DFT results

compound & case & functional & remark & Fermi-referenced Cu 2p3/2 XPS binding energy calibrated to a single measured peak [eV] & Cu 2p3/2 core-level shift with respect to the substrate line [eV] \\
\hline
clean (111) surface of copper & surface Cu atom (bonded to 9 Cu, and to Al of the adsorbate; level with the adsorbate-free surface's top heavy atom; one of 2 alike) beside intact adsorbed AlMe2F, at a coverage of 1.14/nm² & RPBE ΔSCF on r2SCAN+rVV10 geometries & its lab check passed, but had no case like this & 932.73 & -0.09 \\